First-principles data

compound, symmetry, functional, permittivity at 633 nm (ε1), permittivity at 633 nm (ε2)
rhombohedral Zr2V3Fe, R-3m, DFT-r2SCAN, -5.9, 32